Calculated properties

With harmonic transition-state theory on r2SCAN+rVV10//rev-vdW-DF2, we obtain for the reaction BHF2* → BF2* + H* on Rh(100) (remark: the same calculation in rev-vdW-DF2 missed its lab check on barriers; no saddle was found on the path) a log10 of the forward rate constant in s⁻¹ (200 °C) of 13.0, a log10 of the forward rate constant in s⁻¹ (300 °C) of 13.1, a log10 of the forward rate constant in s⁻¹ (400 °C) of 13.1, a log10 of the backward rate constant in s⁻¹ (300 °C, per site at unit coverages) of 1.3 and a log10 of the reaction probability per collision from the gas (300 °C) of -0.4.